Simulation summary

| Formula | Symmetry | System | Functional | Remark | Result |
|---|---|---|---|---|---|
| hydroxylated monoclinic HfO2 (-111) facet with 2.3 terminal OH and 2.3 μ-OH groups per nm² | - | C atom (bonded to H, 2 C and Ru; one of 4 alike) of intact adsorbed tricarbonyl(1,3-cyclohexadiene)ruthenium, 0.76 nm⁻² coverage | r2SCAN ΔSCF on r2SCAN+rVV10 geometries | not checked against measurements | core-level C 1s binding-energy shift (relative to C bonded to H, 2 C and Ru in gaseous Ru(chd)(CO)3, a mean over 4 such atoms) -0.57 eV; initial-state part of the C 1s shift (relative to C bonded to H, 2 C and Ru in gaseous Ru(chd)(CO)3, a mean over 4 such atoms) 0.43 eV; final-state (screening) part of the C 1s shift (relative to C bonded to H, 2 C and Ru in gaseous Ru(chd)(CO)3, a mean over 4 such atoms) -1.00 eV |
| tetragonal SrTiO3(001) surface with TiO2 termination, bare to begin with, plus 0.8 adsorbed HBr per nm² | - | surface unit cell of 1.21 nm² | RPBE//r2SCAN+rVV10 | - | change in vacuum level on surface modification, aligned to the potential in the slab interior 0.66 eV |
| reaction (MeCp)* → cyclo[C(CH3)CHCCHCH]* + H* on Al-terminated D023-ZrAl3(110) | - | - | RPBE//rev-vdW-DF2 | not checked against measurements | reaction energy with each species adsorbed separately 0.29 eV |
| hafnium zirconium oxide HfZrO4 | Pc | carbon–lanthanum defect pair (C(O)–La(Zr)), polar orthorhombic phase, Hf and Zr in alternate (001) planes, charge 0, spin 1/2, on the O site with 1 Hf and 2 Zr at a mean 2.11 Å, about C1 symmetry, nucleus: Hf with 6 O at 1.99 to 2.28 Å and 1 C at 2.16 Å, 2.16 Å from the atom with the most spin | PBEsol on HSE06 geometries | the isotropic part lacks core polarization | ¹⁷⁷Hf isotropic hyperfine parameter a_iso -11.8 MHz; dipolar ¹⁷⁷Hf hyperfine coupling constant T (A∥ = a_iso + 2T) 0.45 MHz |
| alpha-GaN | - | lithium–lithium defect pair (Li(Ga)–Li(i)), charge +1, spin 1, about Cs symmetry, nucleus: N with 3 Ga at 1.94 to 1.98 Å and 1 Li at 1.96 Å, with the most spin, mean of 2 alike | r2SCAN on HSE06 geometries | in a test radical the isotropic part was over 25% off the all-electron value | isotropic ¹⁴N hfcc 21.3 MHz; axial part b of the ¹⁴N hyperfine interaction (A∥ = a_iso + 2b) 15.5 MHz |
| bare α-Al2O3(0001) | - | O atom (bonded to C, and to Al of the surface; O-C 1.24 Å, O-surface Al 1.95 Å) of intact adsorbed dicobalt hexacarbonyl tert-butylacetylene, coverage 0.73 per nm² | r2SCAN+rVV10 | a bond of the surface opens | perpendicular height above the outermost heavy atom of the adsorbate-free substrate 1.8 Å |
| C-type Y2O3 | - | substitutional zinc on the yttrium site (Zn(Y)), charge +2, spin 3/2, on the Y site with 6 O at a mean 2.28 Å, about C3 symmetry, nucleus: Y with 6 O at 2.20 to 2.39 Å, 2.39 Å from the atom with the most spin, mean of 3 alike | r2SCAN on HSE06 geometries | a lower, rearranged state exists; the ground state is unsure | N↑ − N↓ in the atom's Voronoi cell -0.007 electrons |
| Si | Fd-3m | Tl on Si's site at the 90° Shockley partial, Burgers vector 1/6⟨112⟩, line along ⟨110⟩, glide plane (111), core structure: glide set, with the single-period reconstruction, one defect per 15.4 Å of line | DFT-r2SCAN | this method missed its lab check | binding energy to the dislocation (positive = attractive) at a Fermi level 0.08 eV above the VBM 0.74 eV; binding energy to the dislocation (positive = attractive) at a Fermi level 0.59 eV above the VBM 0.75 eV |
| amorphous Ga2O3 | - | H atom (of a hydroxyl; nearest O at 0.966 and 2.57 Å; its O has Ga at 1.96 Å (which has 5 O), Ga at 1.97 Å (6 O), Ga at 2.33 Å (5 O)) at interstitial H (charge -1; as a hydroxyl; nearest metals Ga at 2.5 Å, Ga at 2.6 Å, Ga at 2.9 Å, Ga at 3.2 Å and Ga at 3.2 Å) | DFT-r2SCAN | such values missed their lab check, which had only other elements; a learned potential made the glass; it may ionize in a larger cell; metals trap two of the electrons | electric quadrupole coupling constant C_Q of the ²H nucleus 0.295 MHz; η (EFG) 0.05 |
| pristine Co(0001) | - | ordered monolayer of the thiol C6H5F9S (R-SH → RS* + ½ H2, R = 1H,1H,2H,2H-perfluorohexyl), areal density 3.81 nm⁻², 2-molecule supercell | BEEF-vdW on rev-vdW-DF2 geometries | not checked against measurements; uncertain by about 0.2 μB | adsorption-induced change in the spin magnetic moment of the ferromagnetic slab -0.4 μB per molecule |
| Pca2₁ HfO2 with Sr on 6.25% and Ta on 12.5% of the cation sites | - | zero stress, one Hf26Ta4Sr2O64 special quasirandom structure (SQS) | DFT (LDA) | - | mean static dielectric constant at fixed strain 23.6; static dielectric constant along the long a axis at fixed strain 20.5; εb at fixed strain (static) 27.1; static relative permittivity εr along the polar c-axis at constant strain 23.3 |
| InHF2 + AlH3 → InH2F + AlH2F (gas-phase ligand exchange) | - | - | PBE0-D3(BJ)//ωB97X-D3(BJ) | not checked against measurements | ΔH_rxn at 298 K -132.0 kJ/mol |
| alpha-cristobalite SiO2 (101) surface, single silanol coverage 4.9 /nm² | - | reaction O-AlMe(OiPr)* + OH → O-Al(OH)(OiPr)* + Me (ligand's substitution by a radical; following O-H* + AlMe2(OiPr) → O-AlMe(OiPr)* + CH4; the grafted Al is bonded to one O and one OH of the surface), surface cell area 1.63 nm² | HSE06-D3(BJ)//r2SCAN+rVV10 | not checked against measurements; an electron probably moves on adsorption; the surface has already gained unpaired spins | pre-reaction adsorption energy, negative when bound -1.64 eV |
| intermetallic RuAl | Pm-3m | vacancy-mediated migration of rhodium, Ru-site substitutional–vacancy pair, vacancy also on the Ru site | RPBE on r2SCAN geometries | the same calculation in r2SCAN missed its lab check | diffusion activation energy at constant vacancy concentration 2.04 eV |
| elementary step Ru(CO)4* → Ru(CO)3* + CO* on Ru(0001) at an H precoverage of 9.8 nm⁻² | - | 1.02 nm² surface supercell | harmonic transition-state theory on optB88-vdW//rev-vdW-DF2 | the same calculation in rev-vdW-DF2 missed its lab check on clean surfaces' barriers; a ligand is bound by another atom than usual; it may split as it lands; may be too fast, as any rise to the separated fragments isn't counted | log10 of the forward rate coefficient in s⁻¹ at 200 °C 11.7; log10 of the forward rate coefficient in s⁻¹ at 300 °C 12.0; log10 of the forward rate coefficient in s⁻¹ at 400 °C 12.2 |
| gaseous Cu(nacnac)(C2H4) | - | name: (N,N'-dimethyl-2,4-pentanediiminato)(ethylene)copper | ωB97M-V without VV10//ωB97X-D3(BJ) | not checked against measurements | average static electronic dipole polarizability 23.9 Å³ |
| unpassivated clean GaN(10-10) surface | - | reaction NH3(g) → NH2* + H* (dissociative adsorption; NH2 goes to the In atom and H to the N atom) at two bonded surface atoms (bare In and bare N), surface cell area 1.32 nm² | r2SCAN+rVV10 | - | length of the newly formed N-In bond in the product 2.06 Å; length of the newly formed H-N bond in the product 1.02 Å |
| Pca2₁ HfO2 with Ba on 6.25% and W on 6.25% of the cation sites | - | zero stress, one Hf28Ba2W2O64 special quasirandom structure (SQS) | r2SCAN+rVV10 | - | crystal volume per cation-sublattice site 34.09 Å³; mean polar shift of the anions from ideal fluorite positions 0.274 Å |
| gas-phase dissociative electron attachment e⁻ + AlMe2(CH2SiMe3) → AlMe2⁻ + CH2SiMe3 | - | - | CCSD(T)//ωB97X-D3(BJ) | not checked against measurements | thermochemical threshold Eth(0 K) 2.64 eV |
| ZrSiO4 | I4_1/amd | silicon monovacancy (V(Si)), total magnetic moment 1 μB for q = -1 and 0 μB for q = -2, metastable configuration at q = -2 | HSE06 + one-dimensional multiphonon theory | one charge is never the lowest (negative U); one vibration describes it poorly; from an extrapolated curve; other routes probably dominate; such values missed their lab check badly, and real capture can be far faster | σp(T = 300 K) for direct multiphonon capture of a hole at a defect of charge -2 3.4e-21 cm²; σp(T = 150 K) for direct multiphonon capture of a hole at a defect of charge -2 1.8e-21 cm²; σp(T = 450 K) for direct multiphonon capture of a hole at a defect of charge -2 9.7e-21 cm²; hole capture coefficient Cp at room temperature by direct multiphonon capture, initial charge state -2 2e-14 cm³/s; thermal activation energy of σp near 300 K, hole capture by the defect in charge state -2 0.05 eV |
| intermediate of the gas-phase addition Mo((CH3)3CN)2Cl2 + BH3 → MoH(BH2NC(CH3)3)((CH3)3CN)Cl2 | - | singlet state, after bond formation but before bond cleavage | ωB97X-D3(BJ) | - | B–H distance (bond broken in the reaction) 1.26 Å; B-H Mayer bond order (bond broken by the reaction) 0.70; molybdenum–hydrogen distance for the bond that the reaction forms 2.10 Å; Mo-H Mayer bond order (bond formed by the reaction) 0.26; boron–nitrogen distance for the bond that the reaction forms 1.58 Å; B-N Mayer bond order (bond formed by the reaction) 0.65 |
| CH3CH2OH adsorbed on Rh(111) precovered with 1.9 acac per nm² | - | 1.57 nm² cell, acac: acetylacetonate | r2SCAN+rVV10//rev-vdW-DF2 | the same calculation in rev-vdW-DF2 missed its lab check on clean surfaces; the slab's lower magnetic state isn't used | adsorbate binding energy (negative = attractive) -1.12 eV |
| aqueous Al-N scission with the HF/H3O⁺ pair as the etchant (Al(OH)F(H2O)-NHAl(OH)2(H2O) cluster for AlN) | - | via initial addition of the incoming ligand to the metal, 1 M etchant as a preformed complex, 3 added explicit waters | ωB97M-V/C-PCM//B3LYP-D4 | this method missed its lab check; the change with temperature is unreliable; the metal has fewer neighbors than in many solids, so may react far more easily than its film; the metal may hold too few waters; ωB97M-V's barriers on metals are below measured ones; forms with a further bridge, which can be much lower, were left out | log10 k (Eyring, per bond, k in s⁻¹, 80 °C, 1 M preassociated etchant) 4.7 |
| ordinary As-As bond with an additional fluorine atom close to the interface between an Al2O3 overlayer and As-terminated GaAs(001) | - | 1.0 Å beneath the top (001) surface of GaAs, As-terminated, in contact with Al2O3, interface 1 | DFT-r2SCAN | one site in one model; the passivant doesn't stay bonded at the defect; the defect moves or rebonds away from this site; not checked against measurements | binding energy of F relative to a free F atom (positive if bound), charge state 0 before and after binding 4.62 eV |